Calculated properties

SCAN run on InGaAlPTe3 (Cm) (remark: doubtful: it includes the strain energy of another functional's geometry) finished: mixing energy relative to Ga2AlPTe3 and In2AlPTe3 in the Cm structure = -1.666 meV per atom